Relaxed structures from a DFT study of these cases:
- an O vacancy with added 2 H near the interface of SiO2 on the polar faces of 4H-SiC (model 3)
- an O vacancy near the interface of SiO2 on the polar faces of 4H-SiC (model 3)

They can include metastable forms and reference structures, such as a clean host or a free molecule. Learned potentials proposed many of the starting structures, and made any amorphous part.

A periodic cell (C91H10O61Si119, charge +1, net moment 1 μB), relaxed in r2SCAN:
281
Lattice="11.0972 0 0 -0.4268 11.089 0 -0.2774 0.1456 26.3739" pbc="T T T"
C 4.129 4.503 0.602
C 3.276 7.491 0.587
C 0.041 0.06 0.74
C 8.034 0.794 0.664
C 5.033 1.533 0.693
C 1.963 2.191 0.745
C 10.133 3.019 0.722
C 7.14 3.772 0.669
C 1.159 5.228 0.739
C 5.511 9.651 0.669
C 9.302 5.974 0.787
C 6.316 6.716 0.753
C 0.336 8.18 0.786
C 8.513 8.99 0.816
C 2.418 10.417 0.834
Si 3.72 2.758 1.229
Si 9.775 1.27 1.266
Si 6.742 2.034 1.303
Si 0.73 3.504 1.329
Si 8.854 4.249 1.315
Si 5.856 4.988 1.299
Si 2.869 5.745 1.262
Si 8.033 7.21 1.337
Si 5.016 7.948 1.296
Si 4.192 10.892 1.275
Si -0.1 6.463 1.361
Si 2.031 8.666 1.369
Si 10.233 9.453 1.4
Si 7.176 10.191 1.363
Si 1.628 0.551 1.613
C 9.734 1.283 3.195
C 6.733 2.029 3.194
C 3.729 2.768 3.161
C 0.753 3.505 3.224
C 8.86 4.243 3.211
C 5.865 4.986 3.191
C 2.89 5.736 3.175
C -0.092 6.465 3.246
C 8.021 7.223 3.225
C 5.015 7.948 3.194
C 7.17 10.17 3.236
C 4.175 10.895 3.193
C 2.045 8.673 3.257
C 10.181 9.433 3.278
C 1.62 0.55 3.405
Si 6.306 0.305 3.843
Si 8.445 2.516 3.832
Si 5.443 3.262 3.815
Si 2.464 4.006 3.823
Si 7.583 5.481 3.832
Si 4.59 6.221 3.826
Si 6.73 8.44 3.843
Si 3.35 1.055 3.879
Si 0.316 1.799 3.9
Si 10.571 4.742 3.854
Si 1.616 6.95 3.865
Si 9.732 7.702 3.872
Si 3.749 9.177 3.854
Si 0.773 9.893 3.938
Si 8.884 10.66 3.866
C 6.308 0.302 5.741
C 8.444 2.518 5.735
C 5.451 3.262 5.721
C 2.47 4.005 5.733
C 7.586 5.481 5.733
C 4.596 6.223 5.727
C 6.731 8.436 5.741
C 3.338 1.052 5.769
C 0.327 1.793 5.784
C 10.58 4.744 5.753
C 1.619 6.957 5.761
C 9.727 7.701 5.765
C 3.749 9.182 5.754
C 0.769 9.908 5.814
C 8.876 10.656 5.762
Si 5.875 4.99 6.347
Si 1.62 0.56 6.397
Si 9.72 1.292 6.383
Si 6.733 2.028 6.351
Si 3.751 2.779 6.369
Si 0.765 3.519 6.382
Si 8.871 4.248 6.356
Si 2.896 5.726 6.368
Si -0.088 6.47 6.381
Si 8.016 7.207 6.362
Si 5.024 7.944 6.365
Si 2.05 8.677 6.401
Si 10.15 9.422 6.403
Si 7.164 10.159 6.37
Si 4.181 10.903 6.381
C 6.733 2.024 8.241
C 8.88 4.252 8.244
C 5.873 4.99 8.24
C 1.617 0.561 8.296
C 9.726 1.288 8.266
C 3.745 2.776 8.26
C 0.77 3.517 8.28
C 2.892 5.73 8.264
C -0.083 6.479 8.277
C 8.023 7.209 8.25
C 5.021 7.943 8.259
C 2.047 8.684 8.296
C 10.152 9.427 8.296
C 7.166 10.153 8.264
C 4.174 10.902 8.272
Si 7.166 3.756 8.844
Si -0.095 0.065 8.922
Si 8.021 0.794 8.881
Si 5.022 1.545 8.884
Si 2.049 2.287 8.917
Si 10.153 3.009 8.885
Si 4.163 4.496 8.884
Si 1.189 5.244 8.905
Si 9.304 5.983 8.881
Si 6.318 6.72 8.864
Si 3.319 7.445 8.906
Si 0.337 8.203 8.926
Si 8.449 8.923 8.912
Si 5.456 9.668 8.886
Si 2.469 10.412 8.913
C 7.168 3.759 10.71
C 6.323 6.725 10.745
C -0.097 0.07 10.832
C 8.021 0.786 10.768
C 5.018 1.546 10.782
C 2.051 2.293 10.841
C 10.153 3 10.775
C 4.151 4.498 10.787
C 1.183 5.248 10.815
C 9.319 5.987 10.771
C 3.314 7.44 10.823
C 0.344 8.218 10.848
C 8.456 8.915 10.829
C 5.453 9.665 10.778
C 2.467 10.416 10.822
Si 6.748 2.04 11.344
Si 8.874 4.25 11.338
Si 5.886 4.993 11.305
Si 1.607 0.566 11.436
Si 0.737 3.522 11.411
Si -0.087 6.49 11.439
Si 8.027 7.17 11.435
Si 5.038 7.933 11.383
Si 7.166 10.155 11.398
Si 4.185 10.905 11.401
Si 9.698 1.295 11.46
Si 3.773 2.785 11.461
Si 2.879 5.717 11.451
Si 2.062 8.693 11.453
Si 10.148 9.445 11.476
C 5.861 5.006 13.113
C 6.748 2.026 13.167
C 8.894 4.273 13.158
C 0.713 3.55 13.312
C 5.034 7.907 13.262
C 7.148 10.13 13.278
C 4.198 10.903 13.3
C 1.617 0.591 13.369
C 9.663 1.295 13.382
C -0.064 6.515 13.352
C 8.024 7.137 13.364
C 2.095 8.71 13.409
C 3.792 2.795 13.457
C 2.871 5.712 13.461
C 10.149 9.461 13.454
Si 6.341 0.36 13.799
Si 3.374 1.04 13.922
Si 0.252 1.831 13.928
Si 5.676 3.345 13.942
Si 2.409 3.949 13.934
Si 10.491 4.803 13.857
Si 7.527 5.294 13.914
Si 4.661 6.166 13.85
Si 6.746 8.376 13.853
Si 0.795 9.956 13.885
Si 8.331 2.686 14.027
Si 1.615 7.003 14.023
Si 9.707 7.692 13.997
Si 3.869 9.178 13.957
Si 8.786 10.68 13.999
C 7.108 3.854 15.163
O 6.429 0.52 15.428
O 10.215 5.008 15.48
O 4.889 5.987 15.463
H 9.721 7.697 15.483
O 6.667 8.265 15.483
O 3.37 0.879 15.574
O 4.175 9.152 15.613
O 1.964 3.607 15.702
O 1.599 7.255 15.721
O 1.112 10.022 15.727
O 8.478 10.673 15.651
H 1.302 9.096 16.019
Si 0.575 2.412 16.175
H 7.143 3.818 16.245
H 2.457 4.063 16.415
Si 5.515 8.758 16.506
Si 7.117 11.087 16.473
Si 2.383 0.183 16.607
Si 4.716 6.053 17.049
O 1.268 1.247 17.075
Si 10.428 4.818 17.053
O 10.756 3.228 17.235
Si 1.793 6.629 17.228
O 3.143 5.755 17.311
O 6.29 9.938 17.306
O 7.932 1.174 17.491
O 0.678 5.545 17.538
O 5.117 7.551 17.521
O 5.47 4.881 17.831
O 2.664 10.608 17.851
O 9.315 5.495 18.002
O 1.782 7.735 18.399
Si 7.6 1.666 18.973
O 7.012 3.173 18.985
Si 5.702 4.085 19.223
O 10.499 7.584 19.412
Si 9.597 6.216 19.455
Si 2.556 10.518 19.481
O 4.44 3.142 19.621
O 6.525 0.68 19.696
Si 0.895 8.146 19.73
O 8.987 1.643 19.807
O 1.144 9.76 19.806
O 3.821 9.602 19.906
O 8.148 6.628 20.007
O 3.013 0.927 20.095
O 10.393 5.102 20.336
O 5.955 5.182 20.377
O 5.858 7.841 20.496
Si 3.829 2.168 20.785
Si 6.749 6.526 20.807
Si 4.773 8.915 21.038
O 1.351 7.573 21.172
Si 6.275 0.587 21.309
Si 9.042 1.69 21.419
O 5.009 1.517 21.676
O 5.577 10.14 21.74
O 2.908 3.042 21.767
Si 10.345 4.482 21.836
O 9.399 3.18 21.89
O 10.12 0.647 22.001
O 7.59 1.225 21.997
O 3.795 8.125 22.036
O 2.804 5.683 22.101
Si 2.466 7.254 22.318
O 7.093 6.39 22.382
O 0.689 4.148 22.454
Si 2.292 4.247 22.648
O 9.639 5.601 22.737
O 8.743 9.632 23.256
Si 8.257 6.002 23.432
Si 9.504 11.052 23.451
O 2.009 7.596 23.864
O -0.121 11.024 24.11
O 2.712 4.182 24.222
O 8.662 7.277 24.314
Si 8.056 8.742 24.424
O 9.029 0.837 24.457
O 7.8 4.889 24.478
O 6.45 8.618 24.515
O 5.293 4.158 24.598
O 7.128 2.426 24.658
O 4.071 6.412 24.749
O 3.96 9.114 24.676
O 5.963 11.102 24.655
Si 3.927 4.83 25.113
Si 3.167 7.739 25.057
Si 7.592 0.993 25.187
Si 6.768 3.88 25.191
Si 5.385 9.676 25.189
Si 0.829 0.397 25.561
O 1.37 1.971 25.697
O 8.541 9.445 25.788
O 1.751 10.55 25.782
H 4.763 1.661 25.967
H 9.89 3.189 25.997
H 0.829 5.367 26.013
H 6.057 6.86 26.032
H 9.06 6.133 26.072
H 0.059 8.338 26.061

A periodic cell (C91H10O61Si119, charge +1, net moment 1 μB), relaxed in r2SCAN:
281
Lattice="11.0972 0 0 -0.4268 11.089 0 -0.2774 0.1456 26.3739" pbc="T T T"
C 4.13 4.502 0.601
C 3.276 7.489 0.582
C 0.043 0.057 0.739
C 8.035 0.792 0.664
C 5.034 1.531 0.691
C 1.965 2.189 0.743
C 10.134 3.017 0.719
C 7.141 3.769 0.666
C 1.16 5.225 0.736
C 5.511 9.649 0.666
C 9.303 5.971 0.784
C 6.317 6.713 0.75
C 0.337 8.178 0.783
C 8.513 8.988 0.814
C 2.42 10.415 0.833
Si 3.721 2.756 1.228
Si 9.777 1.268 1.264
Si 6.742 2.033 1.301
Si 0.731 3.502 1.326
Si 8.855 4.247 1.312
Si 5.857 4.986 1.297
Si 2.87 5.743 1.259
Si 8.034 7.208 1.335
Si 5.017 7.945 1.292
Si 4.193 10.89 1.274
Si -0.099 6.461 1.358
Si 2.033 8.663 1.367
Si 10.234 9.451 1.398
Si 7.177 10.188 1.361
Si 1.63 0.549 1.612
C 9.736 1.281 3.192
C 6.734 2.027 3.192
C 3.73 2.765 3.159
C 0.754 3.503 3.222
C 8.861 4.241 3.208
C 5.867 4.984 3.188
C 2.892 5.734 3.173
C -0.09 6.463 3.244
C 8.023 7.221 3.222
C 5.016 7.945 3.191
C 7.171 10.168 3.234
C 4.176 10.893 3.191
C 2.047 8.67 3.255
C 10.183 9.43 3.276
C 1.622 0.548 3.403
Si 6.308 0.304 3.841
Si 8.447 2.514 3.829
Si 5.444 3.26 3.813
Si 2.466 4.004 3.82
Si 7.584 5.479 3.83
Si 4.592 6.219 3.824
Si 6.731 8.437 3.84
Si 3.352 1.053 3.877
Si 0.318 1.797 3.898
Si 10.572 4.739 3.852
Si 1.618 6.948 3.862
Si 9.733 7.7 3.869
Si 3.751 9.174 3.852
Si 0.775 9.89 3.935
Si 8.886 10.658 3.864
C 6.311 0.3 5.739
C 8.446 2.516 5.732
C 5.453 3.26 5.718
C 2.472 4.003 5.73
C 10.581 4.742 5.75
C 7.587 5.479 5.73
C 4.598 6.221 5.725
C 6.732 8.434 5.739
C 3.341 1.05 5.767
C 0.33 1.791 5.781
C 1.621 6.955 5.759
C 9.729 7.699 5.762
C 3.751 9.18 5.752
C 0.771 9.906 5.811
C 8.878 10.653 5.759
Si 6.735 2.027 6.349
Si 5.876 4.988 6.346
Si 1.623 0.558 6.394
Si 9.722 1.29 6.379
Si 3.753 2.777 6.367
Si 0.767 3.517 6.38
Si 8.873 4.247 6.353
Si 2.898 5.724 6.366
Si -0.087 6.467 6.379
Si 8.018 7.204 6.36
Si 5.026 7.942 6.363
Si 2.053 8.674 6.399
Si 10.152 9.42 6.399
Si 7.167 10.156 6.366
Si 4.183 10.9 6.379
C 6.735 2.023 8.238
C 8.881 4.251 8.241
C 5.874 4.989 8.239
C 8.025 7.207 8.248
C 1.622 0.56 8.291
C 9.729 1.286 8.262
C 3.748 2.775 8.257
C 0.772 3.516 8.277
C 2.895 5.728 8.261
C -0.081 6.476 8.274
C 5.024 7.941 8.258
C 2.051 8.681 8.294
C 10.156 9.425 8.294
C 7.169 10.151 8.262
C 4.177 10.9 8.27
Si 7.167 3.756 8.842
Si -0.09 0.065 8.915
Si 8.023 0.794 8.875
Si 5.024 1.544 8.882
Si 2.052 2.286 8.917
Si 10.155 3.009 8.88
Si 4.163 4.494 8.886
Si 1.193 5.243 8.904
Si 9.307 5.98 8.88
Si 6.32 6.717 8.863
Si 3.323 7.44 8.909
Si 0.342 8.199 8.92
Si 8.452 8.92 8.905
Si 5.459 9.665 8.882
Si 2.472 10.409 8.91
C 7.168 3.76 10.709
C 6.327 6.724 10.745
C -0.09 0.071 10.825
C 8.023 0.787 10.763
C 5.019 1.545 10.779
C 2.054 2.293 10.837
C 10.153 3.001 10.768
C 4.151 4.495 10.786
C 1.186 5.249 10.808
C 9.32 5.985 10.772
C 3.318 7.434 10.827
C 0.351 8.213 10.842
C 8.461 8.912 10.827
C 5.459 9.66 10.778
C 2.47 10.412 10.818
Si 6.747 2.043 11.337
Si 8.874 4.247 11.342
Si 5.882 4.992 11.305
Si 1.616 0.569 11.436
Si 9.703 1.299 11.446
Si 0.74 3.523 11.41
Si -0.081 6.485 11.436
Si 8.028 7.166 11.434
Si 5.041 7.927 11.386
Si 7.171 10.156 11.38
Si 4.188 10.903 11.392
Si 3.772 2.785 11.473
Si 2.878 5.707 11.47
Si 2.068 8.689 11.451
Si 10.161 9.442 11.452
C 5.853 5.01 13.112
C 6.745 2.031 13.162
C 8.889 4.273 13.164
C 0.708 3.552 13.284
C -0.061 6.514 13.346
C 5.042 7.903 13.27
C 7.156 10.134 13.286
C 4.206 10.891 13.289
C 1.627 0.591 13.365
C 9.671 1.303 13.374
C 8.024 7.138 13.37
C 2.1 8.703 13.407
C 10.168 9.452 13.449
C 3.792 2.792 13.453
C 2.867 5.694 13.464
Si 6.336 0.367 13.768
Si 8.821 10.686 13.836
Si 3.387 1.039 13.918
Si 0.267 1.847 13.949
Si 5.653 3.347 13.934
Si 10.498 4.796 13.853
Si 7.517 5.288 13.916
Si 4.645 6.156 13.861
Si 6.748 8.374 13.855
Si 0.819 9.958 13.884
Si 8.31 2.696 14.042
Si 2.387 3.921 14.031
Si 1.625 6.986 14.027
Si 9.714 7.678 13.994
Si 3.87 9.169 13.953
C 7.073 3.861 15.163
O 6.414 0.524 15.409
O 10.213 5.024 15.469
O 4.875 6.011 15.477
H 9.727 7.712 15.481
O 6.701 8.358 15.493
O 3.419 0.821 15.562
O 4.168 9.127 15.616
O 2.006 3.574 15.652
O 1.612 7.245 15.716
O 1.106 10.013 15.733
O 8.455 10.699 15.74
H 1.313 9.086 16.014
Si 0.786 2.525 16.134
H 7.115 3.831 16.245
H 9.222 10.945 16.28
Si 5.5 8.739 16.51
Si 2.411 0.18 16.608
Si 6.96 11.134 16.557
O 1.311 1.257 17.045
Si 10.464 4.801 17.039
Si 4.719 6.046 17.069
O -0.28 3.219 17.164
Si 1.798 6.636 17.236
O 3.176 5.868 17.435
O 6.197 9.959 17.351
O 7.899 1.19 17.528
O 5.208 7.53 17.533
O 0.672 5.573 17.554
O 5.481 4.857 17.824
O 2.668 10.593 17.86
O 9.326 5.447 17.996
O 1.714 7.795 18.364
Si 7.583 1.695 19.029
O 7.008 3.195 19.04
Si 5.675 4.096 19.235
Si 9.592 6.184 19.443
O 10.467 7.574 19.431
Si 2.538 10.51 19.489
O 4.433 3.131 19.634
O 6.512 0.686 19.716
Si 0.865 8.153 19.723
O 8.984 1.637 19.825
O 1.116 9.772 19.82
O 3.803 9.593 19.92
O 8.13 6.583 19.981
O 3.007 0.918 20.105
O 10.389 5.082 20.34
O 5.902 5.205 20.384
O 5.874 7.861 20.495
Si 3.814 2.163 20.794
Si 6.74 6.527 20.798
Si 4.765 8.909 21.043
O 1.351 7.575 21.157
Si 6.258 0.585 21.334
Si 9.037 1.687 21.442
O 4.995 1.518 21.695
O 2.891 3.032 21.776
Si 10.338 4.476 21.843
O 5.559 10.138 21.754
O 9.384 3.178 21.908
O 10.119 0.642 22.007
O 7.582 1.218 22.009
O 3.8 8.098 22.035
O 2.781 5.673 22.1
Si 2.457 7.247 22.308
O 7.094 6.393 22.372
O 0.675 4.133 22.472
Si 2.278 4.239 22.655
O 9.636 5.604 22.737
O 8.743 9.627 23.255
Si 8.251 6.002 23.427
Si 9.506 11.044 23.456
O 2.005 7.594 23.857
O -0.118 11.016 24.111
O 2.706 4.179 24.227
O 8.657 7.273 24.315
Si 8.053 8.739 24.424
O 9.03 0.832 24.458
O 7.791 4.889 24.471
O 6.447 8.617 24.512
O 5.289 4.149 24.598
O 7.133 2.425 24.656
O 4.069 6.408 24.744
O 3.958 9.112 24.672
O 5.962 11.101 24.653
Si 3.165 7.735 25.05
Si 3.924 4.827 25.112
Si 7.592 0.99 25.188
Si 6.765 3.877 25.188
Si 5.383 9.675 25.186
Si 0.832 0.393 25.56
O 1.372 1.968 25.695
O 8.539 9.443 25.786
O 1.754 10.547 25.781
H 4.763 1.659 25.965
H 9.891 3.187 25.994
H 0.829 5.366 26.011
H 6.057 6.857 26.029
H 9.062 6.131 26.069
H 0.06 8.335 26.059

A periodic cell (C91H10O61Si119, charge +2), relaxed in HSE06:
281
Lattice="11.0972 0 0 -0.4268 11.089 0 -0.2774 0.1456 26.3739" pbc="T T T"
C 4.112 4.501 0.62
C 3.28 7.486 0.589
C 8.037 0.795 0.675
C 5.033 1.529 0.718
C 10.137 3.013 0.741
C 7.128 3.77 0.672
C 5.509 9.651 0.685
C 0.045 0.057 0.755
C 1.965 2.184 0.764
C 1.159 5.22 0.762
C 9.301 5.967 0.792
C 6.317 6.713 0.77
C 0.341 8.171 0.804
C 8.52 8.982 0.823
C 2.415 10.413 0.838
Si 3.72 2.754 1.25
Si 9.779 1.264 1.278
Si 6.742 2.031 1.314
Si 8.849 4.242 1.315
Si 5.847 4.985 1.306
Si 2.869 5.745 1.278
Si 5.017 7.943 1.301
Si 4.192 10.887 1.29
Si 0.734 3.497 1.35
Si -0.1 6.454 1.373
Si 8.037 7.205 1.351
Si 2.038 8.658 1.376
Si 10.239 9.447 1.412
Si 7.182 10.186 1.365
Si 1.633 0.544 1.628
C 9.746 1.27 3.21
C 6.745 2.018 3.209
C 3.74 2.757 3.182
C 0.764 3.492 3.246
C 8.869 4.23 3.22
C 5.873 4.974 3.204
C 2.901 5.726 3.193
C 8.034 7.209 3.241
C 5.026 7.936 3.206
C 7.184 10.158 3.245
C 4.185 10.883 3.209
C -0.082 6.452 3.262
C 2.059 8.66 3.269
C 10.195 9.42 3.295
C 1.633 0.537 3.423
Si 6.321 0.292 3.847
Si 8.458 2.502 3.837
Si 5.456 3.249 3.824
Si 2.478 3.995 3.834
Si 7.594 5.467 3.836
Si 4.602 6.21 3.834
Si 6.743 8.427 3.847
Si 3.364 1.042 3.888
Si 0.329 1.785 3.909
Si 10.581 4.728 3.861
Si 1.628 6.937 3.872
Si 9.745 7.688 3.879
Si 3.763 9.163 3.861
Si 0.788 9.879 3.945
Si 8.898 10.646 3.872
C 8.467 2.499 5.748
C 5.474 3.242 5.734
C 2.492 3.985 5.747
C 7.608 5.46 5.743
C 4.617 6.204 5.74
C 6.333 0.283 5.751
C 3.361 1.032 5.782
C 0.35 1.773 5.799
C 10.601 4.724 5.766
C 1.64 6.937 5.773
C 9.751 7.68 5.777
C 6.754 8.417 5.751
C 3.771 9.162 5.764
C 0.792 9.888 5.825
C 8.899 10.636 5.774
Si 5.897 4.97 6.348
Si 1.646 0.539 6.398
Si 9.745 1.271 6.384
Si 6.757 2.008 6.352
Si 3.774 2.758 6.371
Si 0.789 3.498 6.384
Si 8.895 4.228 6.357
Si 2.917 5.706 6.373
Si -0.064 6.448 6.386
Si 8.04 7.185 6.362
Si 5.047 7.925 6.365
Si 2.074 8.656 6.402
Si 10.176 9.399 6.403
Si 7.189 10.138 6.368
Si 4.206 10.882 6.381
C 5.903 4.965 8.247
C 1.653 0.535 8.307
C 9.762 1.261 8.28
C 6.768 1.999 8.256
C 3.778 2.749 8.269
C 0.803 3.489 8.29
C 8.913 4.224 8.258
C 2.92 5.702 8.275
C -0.05 6.448 8.292
C 8.056 7.179 8.257
C 5.054 7.918 8.262
C 2.079 8.655 8.3
C 10.186 9.395 8.305
C 7.201 10.127 8.273
C 4.21 10.877 8.278
Si 7.196 3.735 8.838
Si 8.058 0.764 8.872
Si 5.054 1.518 8.88
Si 2.086 2.263 8.921
Si 10.194 2.985 8.879
Si 4.193 4.469 8.883
Si 1.222 5.21 8.917
Si 9.339 5.954 8.88
Si 6.349 6.695 8.858
Si 3.353 7.418 8.905
Si 0.375 8.17 8.931
Si 8.483 8.891 8.907
Si 5.491 9.639 8.882
Si 2.508 10.379 8.907
Si -0.482 11.117 8.908
C 7.204 3.738 10.721
C 6.362 6.699 10.741
C 8.076 0.755 10.784
C 5.061 1.517 10.793
C 10.203 2.969 10.794
C 4.187 4.466 10.783
C 1.22 5.198 10.838
C 9.361 5.95 10.788
C 3.355 7.408 10.815
C 8.498 8.873 10.826
C 5.501 9.635 10.777
C 2.521 10.376 10.811
C -0.464 11.105 10.834
C 2.1 2.26 10.854
C 0.389 8.174 10.856
Si 6.782 2.014 11.3
Si 8.914 4.225 11.313
Si 5.905 4.981 11.294
Si 1.68 0.521 11.416
Si 9.787 1.242 11.381
Si 8.06 7.133 11.429
Si 5.073 7.903 11.379
Si 7.212 10.108 11.389
Si 4.233 10.866 11.393
Si 3.818 2.764 11.475
Si 0.797 3.474 11.451
Si 2.922 5.689 11.455
Si -0.037 6.447 11.453
Si 2.111 8.658 11.46
Si 10.189 9.385 11.479
C 5.876 5.001 13.107
C 6.823 2.007 13.179
C 8.929 4.203 13.203
C 1.712 0.514 13.307
C 5.081 7.882 13.258
C 7.213 10.092 13.272
C 4.269 10.871 13.287
C 0.777 3.465 13.413
C 2.911 5.686 13.399
C -0.018 6.451 13.362
C 8.068 7.07 13.363
C 2.15 8.675 13.392
C 10.19 9.399 13.423
C 9.818 1.224 13.466
Si 8.522 2.487 13.549
C 3.868 2.768 13.484
Si 6.398 0.297 13.801
Si 6.79 8.328 13.845
Si 3.45 0.993 13.922
Si 0.476 1.709 13.947
Si 5.702 3.35 13.918
Si 10.562 4.755 13.92
Si 7.53 5.271 13.896
Si 4.656 6.162 13.864
Si 0.838 9.881 13.944
Si 2.493 3.969 14.03
Si 1.681 6.972 14.025
Si 9.759 7.636 13.999
Si 3.914 9.147 13.968
Si 8.847 10.579 14.029
C 6.909 4.048 15.292
O 6.504 0.54 15.404
O 10.141 4.939 15.498
O 4.761 6.008 15.49
H 9.75 7.657 15.478
O 6.76 8.249 15.467
O 3.381 0.77 15.56
O 4.283 9.152 15.599
O 0.92 10.051 15.596
H 7.66 3.334 15.676
O 2.178 3.893 15.675
O 1.698 7.182 15.661
O 8.527 10.68 15.657
O 0.96 1.53 15.811
H 6.46 4.465 16.183
Si 2.075 0.199 16.305
Si 5.616 8.759 16.492
Si 7.172 11.114 16.481
Si 1.361 2.947 16.716
Si 10.455 4.918 17.082
Si 4.645 6.134 17.096
Si 1.764 6.832 17.244
O -0.084 3.393 17.278
O 6.373 9.952 17.286
O 7.934 1.261 17.441
O 0.611 5.782 17.528
O 5.262 7.571 17.511
O 3.129 6.07 17.571
H 2.246 2.509 17.787
O 5.377 4.901 17.806
O 1.97 11.051 17.834
O 9.265 5.514 17.982
O 1.598 7.98 18.364
Si 7.561 1.748 18.931
O 6.96 3.247 18.954
Si 5.628 4.136 19.211
Si 9.468 6.287 19.434
O 10.348 7.662 19.412
Si 2.281 10.69 19.42
O 6.46 0.77 19.604
O 4.368 3.196 19.598
Si 0.729 8.261 19.736
O 3.621 9.769 19.677
O 8.941 1.671 19.768
O 7.992 6.713 19.898
O 0.958 9.872 19.904
O 2.865 1.048 20.127
O 5.861 5.248 20.35
O 10.239 5.174 20.331
O 5.653 7.903 20.382
Si 6.608 6.637 20.733
Si 3.742 2.259 20.781
Si 4.568 9.036 20.831
Si 6.191 0.656 21.212
O 1.18 7.619 21.158
Si 8.995 1.68 21.385
O 4.955 1.605 21.619
O 5.415 10.212 21.555
O 2.857 3.155 21.768
Si 10.246 4.514 21.813
O 7.527 1.219 21.924
O 9.388 3.157 21.85
O 3.585 8.307 21.866
O 10.063 0.636 21.979
O 2.736 5.789 22.076
O 7.003 6.543 22.302
Si 2.351 7.353 22.264
O 0.616 4.265 22.411
Si 2.215 4.359 22.629
O 9.466 5.553 22.734
O 8.797 9.62 23.276
Si 8.103 6.056 23.383
Si 9.504 11.065 23.444
O 2.012 7.642 23.853
O -0.121 11.095 24.107
O 2.615 4.272 24.209
O 8.611 7.273 24.293
O 7.543 5 24.433
Si 8.076 8.757 24.437
O 9 0.809 24.453
O 6.471 8.686 24.53
O 5.172 4.012 24.644
O 7.191 2.467 24.661
O 3.978 9.103 24.679
O 5.918 11.152 24.69
O 4.073 6.395 24.756
Si 3.176 7.732 25.041
Si 3.865 4.818 25.117
Si 7.581 1.013 25.193
Si 6.687 3.878 25.188
Si 5.381 9.703 25.201
Si 0.832 0.411 25.571
O 1.381 1.977 25.737
O 8.582 9.405 25.817
O 1.747 10.56 25.804
H 4.758 1.658 25.993
H 9.902 3.178 26.017
H 0.832 5.354 26.038
H 6.062 6.858 26.049
H 9.054 6.137 26.075
H 0.063 8.328 26.082
